First-principles data

bare W(110), ordered monolayer of the phosphonic acid C6H7O3P (R-PO(OH)2 → RPO3H* + ½ H2, R = phenyl), 4.04 molecules per nm², 2 per cell by BEEF-vdW on rev-vdW-DF2 geometries (remark: not checked against measurements; a ring has leant over, and binds through its carbons; a proton has passed between the heads, so the equation gives their average form) => reaction energy per molecule (from the uncoated surface and the gas, negative if favourable) -2.19 eV
amorphous In<sub>2</sub>O<sub>3</sub>, O atom (bonded to 4 In; 3.15 Å from the defect) at an O vacancy (charge +2; the missing O was bonded to 4 In; nearest metals In at 2.1 Å, In at 2.3 Å, In at 2.6 Å, In at 2.7 Å and In at 3.3 Å) by LAK on r2SCAN geometries (remark: such values missed their lab check; a learned potential made the glass) => quadrupole coupling C_Q of ¹⁷O 2.03 MHz
hydroxylated monoclinic ZrO2(-111), with 4.5 bridging OH per nm², N atom (in C16H41HfN4; bonded to H, 2 C and Hf; donating an H bond to O) of reacted Hf(NEt2)4 (turned into C16H41HfN4 (with H from the slab, on O)), coverage 0.56 per nm² by r2SCAN on r2SCAN+rVV10 geometries (remark: other products may be lower) => Bader charge of N (ground state) -1.22 e, Bader charge of N (with the core hole, counting its charge) -1.22 e, adsorbate's gain of Bader electrons with the core hole (which overstates the charge transfer) 0.10
O vacancy with added NH near the interface of monoclinic HfO<sub>2</sub>(001) on amorphous SiO<sub>2</sub>, 2.0 Å deep in a-SiO<sub>2</sub>, measured from interface 1 by hybrid DFT (HSE06) (remark: one site in one model; a nearby site is lower; a lower state of another sort isn't counted; not checked against measurements) => binding energy (positive if bound) relative to a free NH radical (charge 0 before and after) 6.41 eV, binding energy (positive if bound) relative to a free NH radical (Fermi level at the CBM of monoclinic HfO2) 6.41 eV
reactant complex of the gas-phase ligand exchange Ti(N(CH3)2)3Cp + AlH3 → TiH(N(CH3)2)3 + AlH2Cp, S = 0 by PW6B95-D3(BJ)//ωB97X-D3(BJ) (remark: not checked against measurements) => enthalpy at 298 K relative to the separated reactants -130.1 kJ/mol
nitrided SiO2 on the polar faces of 4H-SiC, N atom (bonded to 3 Si at 1.71 to 1.89 Å; 2.4 Å from the defect's centre; 1.1 Å into the amorphous SiO2 from the interface at the Si face (0001) of 4H-SiC) at interstitial H (charge -1; 2.1 Å into the amorphous SiO2 from the interface at the Si face (0001) of 4H-SiC) in a stack by HSE06 ΔSCF (remark: atoms' shifts narrowly missed their lab check; one small model of the interface) => core-level N 1s binding energy (from the valence band maximum of 4H-SiC, calibrated to one measured line) 394.36 eV
aluminum nitride (space group P6<sub>3</sub>mc), Ca_Al at an (a+c)-type threading mixed dislocation, b = 1/3⟨11-23⟩, line direction [0001], slip plane (1-100), lowest-energy core found, one defect every 10.0 Å along the line by HSE06 on r2SCAN geometries (remark: not checked against measurements) => most stable charge state (at the core, Fermi level at mid-gap) -1 e, most stable charge state (in the bulk, Fermi level at mid-gap) -1 e, transition level above the bulk valence band (+1/0, at the core) 1.63 eV, transition level above the bulk valence band (0/-1, at the core) 1.84 eV, transition level above the bulk valence band (+1/0, in the bulk) 0.37 eV, transition level above the bulk valence band (0/-1, in the bulk) 0.99 eV
HCl/MgO(100) (8.5 molecules nm⁻² adsorbed on the clean surface), removal of one surface atom as H2O(g), periodic surface cell, 1.41 nm² in area by rev-vdW-DF2//r2SCAN+rVV10 (remark: not checked against measurements; a rebuilt layer, which a real surface needn't reach; an upper bound) => removal energy (at the easiest site found, with any ligands taken from the surface) 2.59 eV
gaseous LaCl2(OEt)⁺, doublet, cation of: dichloro(ethoxo)lanthanum by ωB97X-D3(BJ) => Hirshfeld charge on the La atom 1.15 e, Hirshfeld charge on each Cl atom -0.23 e, Hirshfeld charge on the ethoxo ligand 0.32 e, Hirshfeld spin population on the La atom 0.01, Hirshfeld spin population on each Cl atom 0.01, Hirshfeld spin population on the ethoxo ligand 0.97
a-InGaZnO (In:Ga:Zn = 2:1:1), Ga atom (with a share of the trapped electrons; neighbours O at 1.85, 1.90 and 1.94 Å; nearest metal In at 2.61 Å; 1.68 Å from the defect) at an O vacancy (charge 0; the missing O was bonded to 1 In and 2 Ga; nearest metals In at 1.6 Å, Ga at 1.7 Å, Ga at 2.2 Å, Zn at 3.4 Å and Zn at 3.5 Å) by DFT (r2SCAN) (remark: not checked against measurements; a learned potential made the glass; with the core hole its sign may differ) => initial-state Ga 1s binding-energy shift (relative to its element's mean in the defect-free film) -0.19 eV, initial-state Ga 1s binding-energy shift (relative to the same atom without the defect) 0.27 eV
c-boron arsenide, Co interstitial, in the lowest-lying minimum on its diffusion path by DFT (PBEsol) (remark: not checked against measurements) => isotropic principal value of the elastic dipole (positive if it expands the crystal) (charge +1, Fermi level at the valence band top) 8.0 eV
Ni2Al3 (space group P-3m1), Br migration by the interstitial mechanism, at rest Br takes a site of Ni and pushes that atom out, in the slowest direction, along [001] by PBEsol + harmonic transition-state theory on rescaled r2SCAN geometries and vibrations (remark: not checked against measurements; the lowest interstitial has a host atom off its site, which may take a high barrier to reach; one saddle of the network is mostly a move of host atoms, with an assumed prefactor; most of the impurity would be trapped at vacancies, so a measured diffusivity would be lower; reaching this path from the most stable site may cost more) => log10 of the diffusivity in m²/s (100 °C) -40.8, log10 of the diffusivity in m²/s (400 °C) -25.2, log10 of the diffusivity in m²/s (800 °C) -18.0, activation energy of diffusion (Arrhenius slope at 400 °C) 2.58 eV, log10 of the diffusion prefactor D0 in m²/s (400 °C) -5.9